SnTe5 (space group P2/m), (100) surface, 16.4 Å thick by r²SCAN => mean nearest-neighbor separation 2.947 Å, height difference between the highest and lowest nuclei in the film 14.74 Å, shortest interatomic distance 2.828 Å